Calculated properties

Calculations on the SiH₂N(CH₃)₂–H bond-breaking step SiH₃N(CH₃)₂* → SiH₂N(CH₃)₂* + H* on Si-terminated t-WSi₂(112) with 4.8 CH₃ nm⁻² preadsorbed (1.24 nm² cell) with harmonic transition-state theory on RPBE//rev-vdW-DF2 (remark: the surface itself rearranges; may be too fast, as any rise to the separated fragments isn't counted; the reactant is unbound in this method, so this means little) yield a log10 of the forward rate constant in s⁻¹ (200 °C) of -13.1, a log10 of the forward rate constant in s⁻¹ (300 °C) of -8.9 and a log10 of the forward rate constant in s⁻¹ (400 °C) of -6.0. Calculations on a Ga atom (bonded to 5 O at 1.83 to 2.21 Å) in amorphous oxide with a metal composition of In:Ga:Zn = 1:3:2 (defect-free, quenched sample 6) with r²SCAN with semicore states (remark: such values missed their lab check; a learned potential made the glass) yield a quadrupole coupling C_Q of ⁷¹Ga of 12.3 MHz.